{"formula": "AlWTaTi", "sg": "F-43m, #216", "xc": "r²SCAN+SOC", "avg. Fermi velocity v_F [10⁵ m/s]": 1.715}
{"formula": "PtBa2Si", "sg": "Amm2, #38", "xc": "r2SCAN meta-GGA", "remark": "doubtful", "avg. Fermi velocity v_F [10⁵ m/s]": 3.229}
{"formula": "Zr2RuZn", "sg": "P4/mmm", "xc": "r²SCAN+D3(BJ)-ATM", "remark": "doubtful", "avg. Fermi velocity v_F [10⁵ m/s]": 3.804}
{"formula": "CdSb2", "sg": "P-3m1", "xc": "DFT (PBEsol)", "remark": "doubtful", "avg. Fermi velocity v_F [10⁵ m/s]": 8.407}
{"formula": "Ba2PtCu", "sg": "R3m", "xc": "r2SCAN meta-GGA", "remark": "doubtful", "avg. Fermi velocity v_F [10⁵ m/s]": 3.431}
{"formula": "Nb2C", "sg": "P-3m1, #164", "xc": "r2SCAN meta-GGA", "remark": "doubtful", "avg. Fermi velocity v_F [10⁵ m/s]": 3.140}
{"formula": "CuAu I", "xc": "DFT (PBEsol)", "remark": "doubtful", "avg. Fermi velocity v_F [10⁵ m/s]": 9.291}
{"formula": "Pd2AsTe", "sg": "P-6m2, #187", "xc": "HSEsol", "remark": "doubtful", "avg. Fermi velocity v_F [10⁵ m/s]": 6.908}
{"formula": "FeRuTaSc", "sg": "F-43m, #216", "xc": "r²SCAN-L", "remark": "doubtful", "avg. Fermi velocity v_F [10⁵ m/s]": 2.940}
{"formula": "Pt3Ba", "sg": "R-3m, #166", "xc": "vdW-DF3-opt1", "remark": "doubtful", "avg. Fermi velocity v_F [10⁵ m/s]": 5.689}
{"formula": "BiSnAu2", "sg": "P-6m2, #187", "xc": "r²SCAN+SOC", "remark": "doubtful", "avg. Fermi velocity v_F [10⁵ m/s]": 8.123}
{"formula": "TiVCrMn", "sg": "P4mm", "xc": "vdW-DF2", "avg. Fermi velocity v_F [10⁵ m/s]": 4.031}
{"formula": "AgPd3", "sg": "Pm-3m, #221", "xc": "r2SCAN meta-GGA", "remark": "doubtful", "avg. Fermi velocity v_F [10⁵ m/s]": 3.096}
{"formula": "CaBa3", "sg": "P4/mmm, #123", "xc": "HSE06 hybrid DFT", "remark": "doubtful", "avg. Fermi velocity v_F [10⁵ m/s]": 2.235}
{"formula": "L12 Tl3Tb", "xc": "LDA+U", "remark": "not the ground state", "avg. Fermi velocity v_F [10⁵ m/s]": 1.916}
{"formula": "GaTi3", "sg": "Pm-3m, #221", "xc": "DFT-LDA", "remark": "doubtful", "avg. Fermi velocity v_F [10⁵ m/s]": 2.006}
{"formula": "HfN", "sg": "P6_3/mmc, #194", "xc": "rev-vdW-DF2", "remark": "doubtful", "avg. Fermi velocity v_F [10⁵ m/s]": 5.267}
{"formula": "Cu3Ir", "sg": "R-3m, #166", "xc": "DFT-LDA", "remark": "doubtful", "avg. Fermi velocity v_F [10⁵ m/s]": 4.892}
{"formula": "GaAu2Zr", "sg": "Fm-3m, #225", "xc": "TASK", "avg. Fermi velocity v_F [10⁵ m/s]": 8.436}
{"formula": "Sc2RuCo", "sg": "P4/mmm", "xc": "DFT (PBEsol)", "remark": "doubtful", "avg. Fermi velocity v_F [10⁵ m/s]": 4.011}
{"formula": "IrSc2Mg", "sg": "P4/mmm, #123", "xc": "r2SCAN meta-GGA", "remark": "doubtful", "avg. Fermi velocity v_F [10⁵ m/s]": 4.309}
{"formula": "RhTa", "sg": "P4/nmm, #129", "xc": "r2SCAN meta-GGA", "remark": "doubtful", "avg. Fermi velocity v_F [10⁵ m/s]": 3.943}
{"formula": "InPd2Sr", "sg": "R-3m, #166", "xc": "mBEEF", "remark": "doubtful", "avg. Fermi velocity v_F [10⁵ m/s]": 6.808}
{"formula": "HfPo", "sg": "P6_3/mmc, #194", "xc": "r²SCAN+SOC", "remark": "doubtful", "avg. Fermi velocity v_F [10⁵ m/s]": 3.467}